crystal, space group, system, functional, remark, result
NbO2(ClO2), "Cm, #8", -, r²SCAN+rVV10, -, energy relative to competing phases 224 meV atom⁻¹
ZrV2O6Br2, "P-3m1, #164", -, "PBEsol, on the structure from r²SCAN", -, PBEsol high-frequency dielectric constant 4.58
Sr4NiPd, "Pmc2_1, #26", -, PBEsol, -, magnetic moment per atom 0.0 μB per atom
Ra2SrI6, "P-3m1, #164", -, r²SCAN+rVV10, -, magnetic moment per atom 0.0 μB per atom
La3Sb, "P6_3/mmc, #194", -, r²SCAN, the magnetic order is undecided, magnetic moment per atom 0.1 μB per atom
Nd2SbTe3, "P-4m2, #115", -, r²SCAN+rVV10, -, crystal density 7.29 g cm⁻³; energy relative to competing phases 7 meV atom⁻¹; total density of states (TDOS) at EF 0.13 per eV per atom
TlCuMnS2, "I-4m2, #119", -, HSE06, -, computed smallest direct gap 2.14 eV; computed band-gap energy (incl. SOC) 1.94 eV
CrSI, F-43m, -, r²SCAN+rVV10, -, largest atomic magnetic moment 2.83 μ_B; μ_0M_s 0.46 T; energy of the lowest non-ferromagnetic order relative to the ferromagnetic state 5 meV per magnetic atom
RbSrAs, "Pnma, #62", -, r²SCAN+rVV10, -, magnetic moment per atom 0.0 μB per atom
TaVO5, Pnma, -, r²SCAN, -, atomic volume 13 Å³ per atom
Heusler ScPd2In, Fm-3m, "wavelength: 633, thickness: 10", PBEsol, -, minimum plasma frequency over polarization directions 5.76 eV; optical reflectance for 633 nm light 39 %; plasmonic quality factor −ε1/ε2 at 633 nm 0.21; lightness index L* 66; colour coordinate a* 0.00; b* (yellowness/blueness) -1
K2AuBi, "Cmcm, #63", -, r²SCAN+rVV10, -, low-frequency dielectric constant 14